| formula | case | functional | interlayer binding energy E_b of the two sheets [J m-2] |
|---|---|---|---|
| WS2 | 2D slab, two layers, turned 180°, S over S | MACE-MPA-0+D3(BJ) (machine-learned potential) | 0.333 |